| compound | space group | case | theory | remark | result |
|---|---|---|---|---|---|
| BN | F-43m | Zn substituting for B, charge 0, spin 1/2, about C3v symmetry, nucleus: B with 4 N at 1.53 to 1.57 Å, 1.53 Å from the atom with the most spin, mean of 3 alike | r2SCAN on HSE06 geometries | - | ¹¹B nuclear quadrupole coupling eQV_zz/h 0.30 MHz; net unpaired spin inside the atomic Voronoi polyhedron -0.005 electrons |
| zinc-blende InP | - | Si substituting for In neighboring a P-on-In antisite, charge +2, spin 1/2, about Cs symmetry, nucleus: In with 4 P at 2.55 to 2.62 Å, 6.15 Å from the atom with the most spin | PBEsol on HSE06 geometries | - | net unpaired spin inside the atomic Voronoi polyhedron 0.020 electrons |
| HfSiO4 | I4_1/amd | Si-on-Hf antisite neighboring La substituting for Hf, charge -2, spin 1/2, about C1 symmetry, nucleus: Hf with 8 O at 2.00 to 2.36 Å, 3.94 Å from the atom with the most spin | HSE06 | the isotropic part lacks core polarization | ¹⁷⁷Hf A-tensor eigenvalue of smallest magnitude -1.39 MHz; principal component of A(¹⁷⁷Hf) with the second-largest magnitude -1.51 MHz; principal component of A(¹⁷⁷Hf) with the largest absolute value -1.68 MHz |
| initially clean α-MoO3(010) surface after adsorption of 5.4 HBr molecules per nm² | - | 1.29 nm² surface cell | r2SCAN+rVV10 | a rebuilt layer, which a real surface needn't reach; from a provisional projection; the slab may be too thin | ⟨ICOHP⟩ of intact O–Mo back bonds, before modification, surface O sites taking up 1 added H -5.21 eV; ⟨ICOHP⟩ of intact O–Mo backbonds, after modification, surface O with 1 added H -5.00 eV |
| wurtzite GaN | - | native N interstitial neighboring Mn substituting for Ga, ground-state configuration in each charge state | DD-r2SCAN | not checked against measurements | minimum eigenvalue of the elastic dipole tensor P(q = -1), electron chemical potential at the VBM (positive for a defect that expands the host) 13.2 eV; second-largest principal value of the elastic dipole tensor P_ij at q = -1 with the Fermi level at the valence band edge (positive sign for expansion) 14.9 eV; largest principal elastic dipole component, q = -1, Fermi level referenced to and set at the VBM (positive sign for lattice dilation) 17.1 eV |
| bare α-Al2O3(0001) | - | band of the antisymmetric Si-C stretch of CH3 bonded to Si (mixed with the rock of CH3 bonded to Si; the lower in wavenumber of 2 such; one mode per cell) at the reacting site after the step SiMe2(NMe2)2 → SiMe2(NMe2)* + NMe2*, 1.4 nm² cell | rev-vdW-DF2 | such values missed their lab check in r2SCAN+rVV10; other bonds also changed, which the equation doesn't show; the product may have lower forms | harmonic wavenumber 681 1/cm |
| wet-etch step in which H3PO4 in water breaks the Ge-O bond of the GeO cluster model Ge(OH)-OGeOH | - | with 3 extra explicit water molecules and 1 M etchant, via an associative route | PBE0-D3(BJ)/SMD//B3LYP-D4 | this method missed its lab check; counts from a minimum that may not be reached; rough, as its top isn't a saddle | activation free energy at 25 °C (largest rise from the reactants or any earlier minimum, on or off the pathway) 30.8 kJ mol⁻¹; log10 of the reaction rate per bond in 1/s from the Eyring equation at 25 °C with 1 M etchant 7.4 |
| Pd 4-atom cluster supported on TiN(111) with a complete O layer occupying the next layer of N sites | - | no reaction with the surface | RPBE | the same calculation in r2SCAN+rVV10 missed its lab check; an idealized termination | heaped or upright form energy, taken relative to the flat-lying form -1.24 eV |
| TaN | P-62m | I interstitial defect, another low site, I takes a site of N and pushes that atom out, I next to 5 Ta and 5 N, host Ta/N displaced off the lattice sites, 0.41 Å from the nearest ideal N site | RPBE on rescaled r2SCAN geometries | not checked against measurements; the small cell strains the interstitial, raising its energy | relative energy (above r2SCAN's most stable site, which has I next to 5 Ta and 5 N, host Ta/N displaced off the lattice sites; without zero-point energy) 0.07 eV |
| amorphous indium-zinc oxide (1:5 In:Zn) | - | O atom (neighbours Zn at 1.97 Å (which has 4 O), Zn at 2.02 Å (4 O), Zn at 2.02 Å (4 O), In at 2.14 Å (5 O)), defect-free, melt-quenched sample 4, broadened by 1 eV, energy scale aligned to the experimental peak of ZnO | LAK with a full core hole on r2SCAN geometries | such values missed their lab check; a learned potential made the glass | oxygen K-edge XAS onset (0.25 Mb cross-section threshold) 531.54 eV; centre of gravity of the oxygen K-edge X-ray absorption spectrum over 528–548 eV 538.51 eV; O K-edge XANES peak energy (peak 1 of 3) 533.4 eV; photon energy of O K-edge absorption peak 2 of 3 536.8 eV; energy of the 3rd of 3 peaks in the O K-edge XAS spectrum 541.1 eV |
| amorphous indium-gallium oxide (1:5 In:Ga) | - | Ga atom (neighbours O at 1.86, 1.86 and 1.87 Å; H at 1.55 Å; nearest metal Ga at 3.23 Å; 1.55 Å from the defect) at an O vacancy holding one H (charge +1; as H on metal; the missing O was bonded to 1 In and 2 Ga; nearest metals Ga at 1.7 Å, In at 2.2 Å, Ga at 2.8 Å, Ga at 3.0 Å and Ga at 3.3 Å) | HSE06 ΔSCF on r2SCAN geometries | not checked against measurements; a learned potential made the glass; includes a lasting rearrangement of the glass; without the cell's charged background, about 0.2 eV higher per unit of positive charge | Ga 2p BE shift vs. mean Ga BE of the defect-free film -0.51 eV |
| low-cristobalite SiO2(101) with 4.9 single silanol groups per square nanometre | - | reaction O-V(NMe2)3* + H2O + H2O → O-V(NMe2)2(OH)* + HNMe2 + H2O (co-reactant's ligand exchange; following O-H* + V(NMe2)4 → O-V(NMe2)3* + HNMe2; the grafted V is bonded to one O of the surface), 1.63 nm² surface cell | RPBE//r2SCAN+rVV10 | r2SCAN+rVV10 missed its lab check on barriers; the reference surface isn't in its lowest form; the reference surface relaxed to a lower form | E_a from the adsorbed state 1.09 eV; ΔE_TS with reactants at infinite separation as reference 0.97 eV; reverse barrier from the adsorbed products 0.92 eV; maximum uphill energy along the full pathway through desorption, from any state to any later one 1.09 eV |